First-principles data

With HSE, we obtain for the (001) face of CoGeTe [Pbca, No. 61] (t_film = 16.5 Å) a surface energy σ of 0.82 J/m2. With HSE, we obtain for a neutral oxygen vacancy defect (next to 2 Cu and 1 Hf) in CuInHfO₄ [Pmc2₁, No. 26] (28 atoms/cell) a N(E) within ~0.4 eV of EF of 0.071 states/eV per atom. Calculations on an indium-for-germanium substitution in La₂GeMoO₈ [I4̄, No. 82] (1/5 substitution) with r²SCAN yield a substitution energy of 2.94 eV. With HSE, we obtain for BaPtAl₂ [Cmcm, No. 63] (remark: doubtful: it includes the strain energy of another functional's geometry) a ΔHf of -0.87 eV per atom. Calculations on a cadmium-for-magnesium substitution (next to 1 Mg, 9 Ni, 3 Rh and 3 Y) in Mg₃YRhNi₇ [Cm, No. 8] (1/9 substitution) with optB88-vdW yield a N(E) within ~0.4 eV of EF of 0.937 states/eV per atom. With TPSS, we obtain for Co substituting for Cu in Cu [Fm-3m] (12.5% Co) a N(E) within ~0.4 eV of EF of 0.513 states/eV per atom, a spin polarization near the Fermi level of -39.89 %, a total magnetization of the cell of 1.291 Bohr magnetons and a highest spin moment of any atom of 1.426 Bohr magnetons. With GGA-PBEsol, we obtain for the (010) face of MnPt₆Zn₅ [Cmmm, No. 65] (t_film = 18.1 Å) (remark: not the ground state) a calculated E_gap of 0.00 eV. With r²SCAN+SOC, we obtain for a neutral Rh vacancy (11-fold site) in Rh3Al4 [R-3m] (28-atom cell) a N(E) within ~0.4 eV of EF of 0.351 states/eV per atom.